{"compound": "NiSiO3", "space_group": "C2/c", "system": "(001) surface, 4.9 Å film", "method": "r2SCAN+rVV10", "remark": "doubtful: the cells may differ in a second way, such as a distortion that only some of them made, so their differences needn't come from the stated change", "E_vac − E_VBM [eV]": 6.00}
{"compound": "NaAgIn2Te4", "space_group": "I-42m", "system": "(100) surface, 12.8 Å film", "method": "HSE06 hybrid DFT", "E_vac − E_VBM [eV]": 5.40}
{"compound": "Rb2LiVS4", "space_group": "Fddd", "system": "(010) surface, 16.3 Å film", "method": "DFT (PBEsol)", "E_vac − E_VBM [eV]": 5.13}
{"compound": "(11-20)-oriented Na2LiCoH6 surface", "space_group": "P-3m1", "system": "10.0 Å film", "method": "DFT (PBEsol)", "E_vac − E_VBM [eV]": 4.15}
{"compound": "(001)-oriented FePSe surface", "space_group": "P2_1/c", "system": "10.6 Å film", "method": "HSE06 hybrid DFT", "E_vac − E_VBM [eV]": 5.66}
{"compound": "MgHfAs2", "space_group": "R-3m", "system": "(11-20) surface, 7.6 Å film", "method": "HISS+SOC", "remark": "doubtful: this k-mesh is coarse for a metal", "E_vac − E_VBM [eV]": 4.96}
{"compound": "(100)-oriented CaHOF surface", "space_group": "Pmn2_1", "system": "5.3 Å film", "method": "HSE06 hybrid DFT", "E_vac − E_VBM [eV]": 6.23}
{"compound": "(110)-oriented Al2PAs surface", "space_group": "I-42d", "system": "7.9 Å film", "method": "HISS", "E_vac − E_VBM [eV]": 6.38}
{"compound": "InNbO3", "system": "neutral V(Nb) in a sheet, 30-atom cell", "method": "DFT (PBEsol)", "E_vac − E_VBM [eV]": 5.47}
{"compound": "(010)-oriented CaLaAgTe3 surface", "space_group": "P2_1/m", "system": "8.7 Å film", "method": "DFT (PBEsol)", "E_vac − E_VBM [eV]": 4.87}
{"compound": "KC2N5H4O6", "space_group": "P1", "system": "2D sheet, 2 layers", "method": "DFT-LDA", "remark": "doubtful", "E_vac − E_VBM [eV]": 5.80}
{"compound": "Rb2Na3Br5", "space_group": "C2/m", "system": "(010) surface, 4.5 Å film", "method": "DFT-LDA", "E_vac − E_VBM [eV]": 5.75}
{"compound": "(110)-oriented InGaAsSb surface", "space_group": "P222_1", "system": "17.3 Å film", "method": "PBEsol+D3(BJ)", "E_vac − E_VBM [eV]": 4.55}
{"compound": "NbCrTe5", "space_group": "P21/m", "system": "(010) surface, 5.7 Å film", "method": "HSE06 hybrid DFT", "E_vac − E_VBM [eV]": 4.69}
{"compound": "(100)-oriented Rb2HgGeSe4 surface", "space_group": "I-4", "system": "11.6 Å film", "method": "N12-SX", "E_vac − E_VBM [eV]": 5.62}
{"compound": "Ga5NPAs3", "space_group": "Cm", "system": "(010) surface, 5.7 Å film", "method": "HSEsol", "E_vac − E_VBM [eV]": 5.80}
{"compound": "Sn2TeS6", "space_group": "P-31m", "system": "sheet, 1 layer", "method": "r2SCAN+D3(BJ)", "E_vac − E_VBM [eV]": 6.33}
{"compound": "calcium difluoride (CaF2)", "space_group": "Fm-3m", "system": "(311)-oriented surface, 11.5 Å film", "method": "r2SCAN+rVV10", "E_vac − E_VBM [eV]": 7.60, "measured": "CaF2 (Fm-3m): ionisation energy 11.96 eV (printed as work function, counted from valence band top)"}
{"compound": "MgTiO3", "space_group": "P-1", "system": "(100) surface, 20.1 Å film", "method": "DFT (PBEsol)", "E_vac − E_VBM [eV]": 5.61}
{"compound": "Cs2TeCl4Br2", "space_group": "I4/mmm", "system": "(101) surface, 12.2 Å film", "method": "r2SCAN meta-GGA", "E_vac − E_VBM [eV]": 6.11}
{"compound": "(110)-oriented InAlS2 surface", "space_group": "C2/m", "system": "15.2 Å film", "method": "DFT (PBEsol)", "E_vac − E_VBM [eV]": 5.05}
{"compound": "(11-20)-oriented CdCo2F6 surface", "space_group": "P-31m", "system": "10.3 Å film", "method": "r2SCAN meta-GGA", "E_vac − E_VBM [eV]": 6.14}
{"compound": "(110)-oriented GaAl2As3 surface", "space_group": "Cmc2_1", "system": "12.0 Å film", "method": "HSEsol", "E_vac − E_VBM [eV]": 5.77}
{"compound": "NaH3ZnO3", "space_group": "P42bc", "system": "(100) surface, 10.7 Å film", "method": "HSE06 hybrid DFT", "E_vac − E_VBM [eV]": 6.54}
{"compound": "(110)-oriented YSO surface", "space_group": "Cmce", "system": "7.7 Å film", "method": "DFT (PBEsol)", "E_vac − E_VBM [eV]": 4.59}
{"compound": "(100)-oriented Rb2NiAs2 surface", "space_group": "Cmcm", "system": "13.5 Å film", "method": "HSE06 hybrid DFT", "E_vac − E_VBM [eV]": 2.80}
{"compound": "GaAlSe3", "system": "neutral V(Ga) in a sheet, 30-atom cell", "method": "GAM", "remark": "doubtful", "E_vac − E_VBM [eV]": 5.29}
{"compound": "MoSSe", "space_group": "Pnnm", "system": "2D sheet, 2 layers", "method": "r2SCAN+rVV10", "E_vac − E_VBM [eV]": 5.52}
{"compound": "(100)-oriented CdHg4S2Se3 surface", "space_group": "I-4m2", "system": "6.4 Å film", "method": "r2SCAN meta-GGA", "E_vac − E_VBM [eV]": 5.49}
{"compound": "Hf3PtS8", "system": "neutral V(Hf) (site 1 of 2) in a sheet, 36-atom cell", "method": "HISS", "E_vac − E_VBM [eV]": 6.91}
{"compound": "(010)-oriented double perovskite Sr2ScNbO6 surface", "space_group": "P2_1/c", "system": "5.7 Å film", "method": "HSE06 hybrid DFT", "E_vac − E_VBM [eV]": 5.80}
{"compound": "HfZrS2Se2", "space_group": "Cm", "system": "2D sheet, 3 layers", "method": "rev-vdW-DF2", "remark": "doubtful", "E_vac − E_VBM [eV]": 6.12}